Compound, Case, Theory, Remark, ¹⁷O QCC (C_Q) [MHz]
"InGaZnO₄ (amorphous, low density, 5.24 g/cm³)", "O atom (bonded to 2 Ga and 1 Zn at 1.83 to 2.08 Å), defect-free quenched configuration #7", r2SCAN with semicore states, such values missed their lab check; a learned potential made the glass, 4.70